Computed values

PtVTi<sub>2</sub> (P4/mmm) was studied in DFT-PBEsol, where its phonon-limited resistivity at 300 K equals 19.3 μΩ cm.
Within DFT-PBEsol, PbCoTi<sub>2</sub> (F-43m) is found to have a density of states within about 0.2 eV of the Fermi level of 0.415 states/eV per atom, a mean Fermi velocity of 1.776 10⁵ m/s, a spin polarisation near the Fermi level of 64.90 %, a shear modulus (Hill average) of 37.90 GPa, a Young's modulus (Hill average) of 104.0 GPa and an elastic constant C11 of 169.6 GPa.
Ti<sub>3</sub>Hf (P4/mmm) was studied in DFT (r2SCAN), where its density of states within about 0.2 eV of the Fermi level equals 1.538 states/eV per atom, its mean Fermi velocity equals 3.415 10⁵ m/s, its Drude plasma energy (mean over directions) equals 5.429 eV, its Drude plasma energy (in the basal plane) equals 5.435 eV, its Drude plasma energy (along c) equals 5.420 eV and its resistivity times mean free path, ρλ (mean over directions) equals 6.351 10⁻¹⁶ Ω m².
Within DFT-PBEsol, BiIn<sub>4</sub>Sb<sub>3</sub> (I4mm) (pressurized to 1.5 GPa) is found to have a density of states within about 0.2 eV of the Fermi level of 0.300 states/eV per atom.
Within DFT-PBEsol, Mo<sub>2</sub>YLaN<sub>6</sub> (Amm2) (-2.25% equibiaxial strain in (010)) is found to have a theoretical smallest direct gap of 0.694 eV.
Within DFT (LDA), Sc3NiAu2 (P4/mmm) is found to have a density of states within about 0.2 eV of the Fermi level of 0.809 states/eV per atom.
Within hybrid DFT (HSE06), GaCdY (P6<sub>3</sub>mc) (pressurized to 4 GPa) is found to have a lowest optical phonon at the zone centre (negative if imaginary) of 102.2 cm⁻¹.
Within PET-OMat-S (machine-learned potential), Y2In (P63/mmc) (+1.2% uniaxial strain along [1-100]) (remark: without LO-TO splitting) is found to have a top optical phonon of 159 cm-1.
RuFe<sub>2</sub>Nb<sub>9</sub> (C2/m) (+2% equibiaxial strain in (001)) was studied in DFT-PBEsol (remark: without LO-TO splitting), where its top optical phonon equals 266 cm-1.
Cs4Au2BiSb (Amm2) was studied in r2SCAN+rVV10+SOC (remark: doubtful), where its mean electron mass equals 0.63 m_e.
Mg<sub>4</sub>K<sub>2</sub>Cs<sub>2</sub>SbAs<sub>3</sub> (I4mm) (+1.5% equibiaxial strain in (001)) was studied in hybrid DFT (HSE06), where its lowest optical phonon at the zone centre (negative if imaginary) equals 49.75 cm⁻¹.
NaBC (P63/mmc) (+1.5% biaxial strain in the (0001) plane) was studied in r2SCAN+D3(BJ)-ATM, where its energy relative to the unstrained cell equals 7.441 meV/atom and its mean in-plane stress, positive in tension equals 8.223 GPa.